Simulation summary

1. orthorhombic zirconium monogermanide (space group Pnma, No. 62), substitutional Si on the Ge site, 1 in every 16 substituted: GGA-PBEsol density of states within about 0.4 eV of the Fermi level 0.306 states/eV per atom
2. Ta2Nb2AsP7 (space group P1): SCAN (remark: doubtful: it includes the strain energy of another functional's geometry) energy of formation -0.69 eV per atom
3. tetragonal Co5GeSi4 (space group P4/m, No. 83): BEEF-vdW (remark: doubtful: it includes the strain energy of another functional's geometry) energy of formation -0.28 eV per atom
4. tetragonal Zr2Sb(100) slab (space group I4/mmm, No. 139), 4.1 Å thick: r²SCAN theoretical band gap 0.00 eV
5. tetragonal MoSc2O6 (space group P42/mnm, No. 136): GGA-PBEsol hole mass (harmonic mean over directions) 2.264 m_e, shear modulus (Hill average) 84.05 GPa, Young's modulus (Hill average) 220.1 GPa, elastic constant C11 238.2 GPa, elastic constant C12 175.2 GPa
6. trigonal ScBN2(11-20) slab (space group P3m1, No. 156), 9.1 Å thick: vdW-DF-cx (remark: doubtful: it includes the strain energy of another functional's geometry) surface energy -1.29 J/m²
7. Mg2HgZn2Te5 (space group Imm2), (100) surface, 8.9 Å film: PET-MAD-S 1.6 (machine-learned potential) surface energy 0.32 J/m²
8. rhombohedral SnGe6 (space group R-3m, No. 166): HISS density of states within about 0.4 eV of the Fermi level 0.019 states/eV per atom
9. RbSbO2 (space group C2/c), (001) surface, 9.3 Å film: HSE electron affinity 1.58 eV
10. monoclinic TiZrSe4 (space group P2/m, No. 10), substitutional Nb on the Zr site, 1 in every 4 substituted: vdW-DF (remark: doubtful: it includes the strain energy of another functional's geometry) substitution energy 2.05 eV
11. tetragonal W4VO12 (space group I4/mmm, No. 139): r²SCAN density of states within about 0.4 eV of the Fermi level 0.292 states/eV per atom, spin polarisation near the Fermi level 27.45 %, largest spin moment on one atom 2.105 μB
12. monoclinic SnPd6Mg5(001) slab (space group P2/m, No. 10), 6.6 Å thick: GGA-PBEsol work function 4.22 eV